r²SCAN run on Ga2OF4 [P-1], (011) surface finished: surface energy = 0.5 J/m²
r²SCAN+U run on CuNi₄O₅ (copper nickel oxide) [Cmcm] finished: shear modulus = 71 GPa, Young's modulus = 190 GPa